DFT results

PuTiCl6 (C2/m)
functional: r2SCAN+U+rVV10
mean Bader basin volume (Pu): 20.5 Å³
mean Bader basin volume (Ti): 9.5 Å³
mean Bader basin volume (Cl): 30.2 Å³

La2CrSbO7 (Imma)
functional: r2SCAN+U
mean Bader basin volume (La): 17.7 Å³
mean Bader basin volume (Cr): 8.4 Å³
mean Bader basin volume (Sb): 9.2 Å³
mean Bader basin volume (O): 13.3 Å³

tetragonal CuAu₂Zn (P4/mmm)
functional: r2SCAN
mean Bader basin volume (Cu): 11.1 Å³
mean Bader basin volume (Au): 19.0 Å³
mean Bader basin volume (Zn): 11.0 Å³

SnGe2I6 (C2/m)
functional: r2SCAN+rVV10
mean Bader basin volume (Sn): 24.6 Å³
mean Bader basin volume (Ge): 19.5 Å³
mean Bader basin volume (I): 45.5 Å³